Computed values

Crystal  System  Functional  Remark  Si-O distance at the transition state (a bond that the reaction forms) [Å]  N-H distance at the transition state (a bond that the reaction forms) [Å]  Oxygen–hydrogen separation in the transition state for the bond that breaks [angstrom]  Silicon–nitrogen separation in the transition state for the bond that breaks [angstrom]  TS imaginary frequency (lower bound) [cm-1]
a-Si2N2O slab carrying 1.7 NH2, 3.4 OH and 3.4 NH per nm² of surface  etch step (*N)(*O)2Si(OH) + H2O(g) → (*O)2Si(OH)2 + *NH (H2O breaking the Si-N back bond), at the Si that starts bonded to O at 1.62, O at 1.63, O at 1.63 and N at 1.71 Å, whose 1.71 Å bond breaks, 1.18 nm² cell  r2SCAN+rVV10  one patch of a glass that a learned potential made; one site of one small amorphous model; the surface is metastable, as it has a lower form  2.13  1.24  1.27  1.83  1031